Task: estimate the r²SCAN+rVV10 result for titanium (0001) deposited on rock salt-structured potassium bromide (110).
Answer: equilibrium interfacial distance d0 2.16 Å

Task: estimate the DFT (r2SCAN) result for the interface between CoSi2(110) and Si(110) (remark: an idealized interface; this method failed its lab check).
Answer: Schottky barrier height for electrons 0.33 eV and Schottky barrier height to p-type material, φBp 0.45 eV

Q: What does DFT (r2SCAN) give for the amorphous alumina–crystalline PtW interface, with 2 O/nm² at the interface (remark: a learned potential made the glass)?
A: The work function of the separated electrode is 5.469 eV and the work of adhesion Wad for rigid separation is 2.181 J/m².

Q: What does r²SCAN+rVV10 give for AlInAs2 (100) [zincblende (110)] on top of indium arsenide (110)?
A: The work of separation per unit interface area is 1.61 J/m², the shortest interfacial contact distance is 2.46 Å and the interface dipole potential step is 0.18 eV.

Task: estimate the DFT (r2SCAN) result for As substituting for Si at the sevenfold-coordinated CoSi2(001)/Si(001) interface (areal density 1.69 × 10¹⁴ cm⁻²) (remark: the contact is strongly strained; the reference site may not be converged; an idealized interface; this method failed its lab check).
Answer: energy change on moving the impurity from bulk silicon to the interface -0.53 eV, energy of segregation to the interface from within CoSi2 -0.76 eV and partition energy ΔE_part (CoSi2 − Si) 0.23 eV

Task: estimate the r²SCAN+rVV10 with HSE06 band edges result for a magnesium fluoride (110)/zinc indium telluride (100) junction.
Answer: VBO (MgF2 − ZnIn2Te4) -5.47 eV and CBO (MgF2 − ZnIn2Te4) 2.72 eV

Task: estimate the r²SCAN+rVV10 with HSE06 band edges result for a nickel disilicide (110)/AlGaN2 (100) [wurtzite (11-20)] stack (remark: this method failed a lab check: a barrier's change between two metals on one substrate).
Answer: Ec − EF at the interface 1.43 eV and EF − Ev at the interface 2.96 eV

Task: estimate the r²SCAN with HSE06 band edges result for gallium nitride (000-1) with a magnesium diboride overlayer (remark: this method failed its lab check).
Answer: Ec − EF at the interface 2.02 eV and EF − Ev at the interface 1.14 eV